{"compound": "amorphous oxide with a metal composition of In:Ga:Zn = 10:1:1", "system": "In atom (bonded to 5 O at 2.10 to 2.21 Å) (the lower in coupling of 2 such), defect-free, quenched sample 7", "method": "r2SCAN with semicore states", "remark": "such values missed their lab check, which had only other elements; a learned potential made the glass; the sign means little, as η is near 1", "QCC C_Q for In-115 [MHz]": -163}
{"compound": "amorphous In-Ga oxide (In:Ga = 2:1)", "system": "In atom (bonded to 6 O; 3.17 Å from the defect) at an O vacancy (charge +2; the missing O was bonded to 3 In and 1 Ga; nearest metals In at 2.3 Å, Ga at 2.4 Å, In at 2.5 Å, In at 3.2 Å and Ga at 3.5 Å)", "method": "LAK on r2SCAN geometries", "remark": "such values missed their lab check, which had only other elements; a learned potential made the glass", "QCC C_Q for In-115 [MHz]": 318}
{"compound": "amorphous oxide with a metal composition of In:Ga:Zn = 4:1:1", "system": "In atom (bonded to 4 O and 1 H; to 5 O without the defect; 1.86 Å from the defect) at interstitial H (charge -1; as H on metal; nearest metals Zn at 1.6 Å, In at 1.9 Å, Ga at 2.8 Å, In at 2.9 Å and Ga at 3.0 Å)", "method": "LAK on r2SCAN geometries", "remark": "such values missed their lab check, which had only other elements; a learned potential made the glass; usually not the lowest form at this charge; includes a lasting rearrangement of the glass", "QCC C_Q for In-115 [MHz]": -298}
{"compound": "amorphous oxide with a metal composition of In:Ga:Zn = 5:1:3", "system": "In atom (bonded to 7 O at 2.18 to 2.57 Å), defect-free, quenched sample 5", "method": "r2SCAN with semicore states", "remark": "such values missed their lab check, which had only other elements; a learned potential made the glass; the sign means little, as η is near 1", "QCC C_Q for In-115 [MHz]": 150}
{"compound": "amorphous InGaZnO4 quenched at 3 K/ps", "system": "In atom (bonded to 6 O; 3.49 Å from the defect) at interstitial H (charge -1; as H on metal; nearest metals Ga at 1.8 Å, In at 1.9 Å, Ga at 2.6 Å, In at 2.8 Å and Zn at 3.5 Å)", "method": "LAK on r2SCAN geometries", "remark": "such values missed their lab check, which had only other elements; a learned potential made the glass; usually not the lowest form at this charge; includes a lasting rearrangement of the glass; the sign means little, as η is near 1", "QCC C_Q for In-115 [MHz]": 93}
{"compound": "amorphous oxide with a metal composition of In:Ga:Zn = 3:1:1", "system": "In atom (bonded to 4 O; 3.08 Å from the defect) at an O vacancy (charge 0; the missing O was bonded to 2 In and 1 Ga; nearest metals In at 1.6 Å, Ga at 1.7 Å, In at 2.2 Å, In at 3.1 Å and Zn at 3.5 Å)", "method": "LAK on r2SCAN geometries", "remark": "such values missed their lab check, which had only other elements; a learned potential made the glass", "QCC C_Q for In-115 [MHz]": 200}
{"compound": "a-InGaO (In:Ga = 1:5)", "system": "In atom (with a share of the trapped electrons; neighbours O at 2.12, 2.17, 2.29 and 2.48 Å; nearest metal Ga at 2.58 Å; 2.09 Å from the defect) at an O vacancy holding one H (charge -1; as H on metal; the missing O was bonded to 1 In and 2 Ga; nearest metals Ga at 1.8 Å, In at 2.1 Å, Ga at 2.1 Å, Ga at 3.4 Å and Ga at 3.6 Å)", "method": "r²SCAN", "remark": "such values missed their lab check, which had only other elements; a learned potential made the glass; metals trap two of the electrons, and in HSE06 such forms are almost never as stable as charge +1; the sign means little, as η is near 1", "QCC C_Q for In-115 [MHz]": -296, "electric field gradient asymmetry parameter": 0.96}
{"compound": "amorphous oxide with a metal composition of In:Ga:Zn = 2:3:1", "system": "In atom (bonded to 6 O; 3.89 Å from the defect) at interstitial H (charge -1; as H on metal; nearest metals Zn at 1.6 Å, Zn at 1.8 Å, In at 2.6 Å, Ga at 3.1 Å and Ga at 3.4 Å)", "method": "r²SCAN", "remark": "such values missed their lab check, which had only other elements; a learned potential made the glass; usually not the lowest form at this charge; includes a lasting rearrangement of the glass", "QCC C_Q for In-115 [MHz]": -90, "electric field gradient asymmetry parameter": 0.76}
{"compound": "amorphous oxide with a metal composition of In:Ga:Zn = 2:1:1", "system": "In atom (bonded to 5 O; 3.98 Å from the defect) at an O vacancy holding one H (charge -1; as H on metal; the missing O was bonded to 1 In, 2 Ga and 1 Zn; nearest metals Ga at 1.6 Å, Ga at 1.6 Å, Zn at 2.1 Å, In at 2.1 Å and In at 3.7 Å)", "method": "HSE06 on r2SCAN geometries", "remark": "such values missed their lab check, which had only other elements; a learned potential made the glass; it may ionize in a larger cell; metals trap two of the electrons, and in HSE06 such forms are almost never as stable as charge +1", "QCC C_Q for In-115 [MHz]": 232}
{"compound": "a-InZnO (In:Zn = 5:1)", "system": "In atom (bonded to 6 O at 2.04 to 2.39 Å), defect-free, quenched sample 5", "method": "LAK on r2SCAN geometries", "remark": "such values missed their lab check, which had only other elements; a learned potential made the glass", "QCC C_Q for In-115 [MHz]": -324}
{"compound": "amorphous oxide with a metal composition of In:Ga:Zn = 2:1:3", "system": "In atom (bonded to 5 O; 2.90 Å from the defect) at interstitial H (charge -1; as a hydroxyl; nearest metals Ga at 2.3 Å, In at 2.7 Å, Zn at 2.7 Å, In at 2.9 Å and In at 3.0 Å)", "method": "r²SCAN", "remark": "such values missed their lab check, which had only other elements; a learned potential made the glass; the structure isn't a minimum in HSE06; it may ionize in a larger cell; metals trap two of the electrons, and in HSE06 such forms are almost never as stable as charge +1", "QCC C_Q for In-115 [MHz]": -222, "electric field gradient asymmetry parameter": 0.78}
{"compound": "amorphous oxide with a metal composition of In:Ga:Zn = 3:2:1", "system": "In atom (neighbours O at 2.04, 2.10, 2.10 and 2.23 Å; H at 1.89 Å; nearest metal In at 3.14 Å; 1.89 Å from the defect) at an O vacancy holding one H (charge +1; as H on metal; the missing O was bonded to 4 In; nearest metals In at 2.0 Å, In at 2.2 Å, In at 2.2 Å, In at 2.3 Å and Ga at 3.3 Å)", "method": "LAK on r2SCAN geometries", "remark": "such values missed their lab check, which had only other elements; a learned potential made the glass", "QCC C_Q for In-115 [MHz]": 164, "electric field gradient asymmetry parameter": 0.71}
{"compound": "a-InZnO (In:Zn = 1:2)", "system": "In atom (bonded to 6 O at 2.06 to 2.42 Å), defect-free, quenched sample 7", "method": "r2SCAN with semicore states", "remark": "such values missed their lab check, which had only other elements; a learned potential made the glass", "QCC C_Q for In-115 [MHz]": -224}
{"compound": "a-InGaO (In:Ga = 3:1)", "system": "In atom (bonded to 6 O; 3.50 Å from the defect) at an O vacancy (charge 0; the missing O was bonded to 4 In; nearest metals In at 1.8 Å, In at 2.0 Å, In at 2.4 Å, In at 2.6 Å and In at 3.3 Å)", "method": "LAK on r2SCAN geometries", "remark": "such values missed their lab check, which had only other elements; a learned potential made the glass; it may ionize in a larger cell", "QCC C_Q for In-115 [MHz]": -146}
{"compound": "amorphous oxide with a metal composition of In:Ga:Zn = 1:1:2", "system": "In atom (bonded to 5 O at 2.10 to 2.16 Å), defect-free, quenched sample 7", "method": "LAK on r2SCAN geometries", "remark": "such values missed their lab check, which had only other elements; a learned potential made the glass", "QCC C_Q for In-115 [MHz]": 191}
{"compound": "a-InZnO (In:Zn = 1:1)", "system": "In atom (bonded to 4 O; 3.00 Å from the defect) at an O vacancy holding two H (charge +2; as one H on metal and a hydroxyl; the missing O was bonded to 2 In and 2 Zn; nearest metals Zn at 1.9 Å, In at 2.1 Å, Zn at 2.6 Å, In at 3.0 Å and In at 3.6 Å)", "method": "LAK on r2SCAN geometries", "remark": "such values missed their lab check, which had only other elements; a learned potential made the glass", "QCC C_Q for In-115 [MHz]": -324}
{"compound": "amorphous oxide with a metal composition of In:Ga:Zn = 1:4:1", "system": "In atom (bonded to 5 O; to 6 O without the defect; 3.58 Å from the defect) at interstitial H (charge +1; as a hydroxyl; nearest metals Ga at 2.4 Å, Ga at 2.4 Å, Ga at 2.7 Å, In at 3.1 Å and Ga at 3.1 Å)", "method": "LAK on r2SCAN geometries", "remark": "such values missed their lab check, which had only other elements; a learned potential made the glass", "QCC C_Q for In-115 [MHz]": 183}
{"compound": "amorphous In-Ga oxide (In:Ga = 1:2)", "system": "In atom (bonded to 5 O; 2.52 Å from the defect) at an O vacancy holding two H (charge +2; as one H on metal and a hydroxyl; the missing O was bonded to 2 In and 1 Ga; nearest metals Ga at 1.9 Å, In at 2.7 Å, Ga at 3.0 Å, Ga at 3.2 Å and In at 3.4 Å)", "method": "HSE06 on r2SCAN geometries", "remark": "such values missed their lab check, which had only other elements; a learned potential made the glass", "QCC C_Q for In-115 [MHz]": -173}
{"compound": "a-InGaO (In:Ga = 1:1)", "system": "In atom (bonded to 6 O; to 5 O without the defect; 2.55 Å from the defect) at interstitial H (charge -1; as a hydroxyl; nearest metals Ga at 2.4 Å, In at 2.5 Å, In at 2.6 Å, Ga at 2.6 Å and Ga at 2.8 Å)", "method": "LAK on r2SCAN geometries", "remark": "such values missed their lab check, which had only other elements; a learned potential made the glass; it may ionize in a larger cell; metals trap two of the electrons, and in HSE06 such forms are almost never as stable as charge +1; includes a lasting rearrangement of the glass", "QCC C_Q for In-115 [MHz]": 165}
{"compound": "a-InZnO (In:Zn = 2:1)", "system": "In atom (bonded to 6 O at 2.07 to 2.29 Å), defect-free, quenched sample 8", "method": "r2SCAN with semicore states", "remark": "such values missed their lab check, which had only other elements; a learned potential made the glass", "QCC C_Q for In-115 [MHz]": 151}
{"compound": "amorphous In2O3", "system": "In atom (bonded to 5 O at 2.08 to 2.21 Å), defect-free, quenched sample 6", "method": "LAK on r2SCAN geometries", "remark": "such values missed their lab check, which had only other elements; a learned potential made the glass; the sign means little, as η is near 1", "QCC C_Q for In-115 [MHz]": 105}
{"compound": "amorphous oxide with a metal composition of In:Ga:Zn = 1:2:1", "system": "In atom (bonded to 5 O; 3.73 Å from the defect) at an O vacancy holding two H (charge +2; as one H on metal and a hydroxyl; the missing O was bonded to 2 In, 1 Ga and 1 Zn; nearest metals Zn at 2.0 Å, In at 2.2 Å, In at 2.3 Å, Ga at 2.5 Å and In at 3.4 Å)", "method": "HSE06 on r2SCAN geometries", "remark": "such values missed their lab check, which had only other elements; a learned potential made the glass", "QCC C_Q for In-115 [MHz]": 434}
{"compound": "amorphous oxide with a metal composition of In:Ga:Zn = 1:1:4", "system": "In atom (bonded to 6 O; to 5 O without the defect; 3.09 Å from the defect) at an O vacancy (charge +2; the missing O was bonded to 1 Ga and 3 Zn; nearest metals Ga at 1.8 Å, Zn at 2.0 Å, Zn at 2.3 Å, Zn at 2.5 Å and Ga at 2.9 Å)", "method": "r²SCAN", "remark": "such values missed their lab check, which had only other elements; a learned potential made the glass", "QCC C_Q for In-115 [MHz]": 281, "electric field gradient asymmetry parameter": 0.51}